DFT-r2SCAN gives an O atom (bonded to 1 In, 2 Ga and 1 Zn; 3.49 Å from the defect) at interstitial H (charge +1; as a hydroxyl; nearest metals In at 2.4 Å, In at 2.6 Å, Ga at 2.9 Å, In at 3.0 Å and Ga at 3.1 Å) in amorphous InGaZnO4 (a-InGaZnO4) (remark: not checked against measurements; a learned potential made the glass; without the cell's charged background, about 0.2 eV higher per unit of positive charge; with the core hole its sign may differ) an initial-state O 1s binding-energy shift (relative to its element's mean in the defect-free film) of 0.06 eV and an initial-state O 1s binding-energy shift (relative to the same atom without the defect) of 0.27 eV.